DFT results

Compound	Space group	Case	Method	Remark	Result
Hf2PdNiSi4	Pm	-	r2SCAN	-	density of states within about 0.4 eV of the Fermi level 0.447 states/eV per atom
TiNbCo8Cu2	Cm	Pd substituting for Cu (next to 12 Co, 3 Cu and 1 Nb), 1 in 6	r2SCAN	doubtful	density of states within about 0.4 eV of the Fermi level 0.976 states/eV per atom; spin polarisation near the Fermi level -45.19 %; largest spin moment on one atom 1.977 μB
AlB2-type NbB2	P6/mmm	F substituting for B, 1 in 16	PBEsol	-	density of states within about 0.4 eV of the Fermi level 0.269 states/eV per atom
Mg15Sb	P-6m2	neutral Mg vacancy (site 2 of 5), 48-atom cell	r²SCAN+SOC	-	density of states within about 0.4 eV of the Fermi level 0.375 states/eV per atom
LaAu2Zn2	I4/mmm	indium incorporated on the zinc sublattice (In(Zn)), 1 of 10 replaced	PBEsol	-	density of states within about 0.4 eV of the Fermi level 0.547 states/eV per atom
La6BiSb3Te2	P-1	Ba substituting for La (next to 1 Bi, 3 Sb and 2 Te), 1 in 18	r2SCAN	-	density of states within about 0.4 eV of the Fermi level 0.358 states/eV per atom
Ge4Si11C	Cm	neutral hydrogen interstitial (H(i)), 32 atoms per supercell	MS0	-	density of states within about 0.4 eV of the Fermi level 0.070 states/eV per atom
CoRe2O8	P-3m1	-	rev-vdW-DF2	-	density of states within about 0.4 eV of the Fermi level 0.318 states/eV per atom; spin polarisation near the Fermi level -99.17 %; largest spin moment on one atom 2.558 μB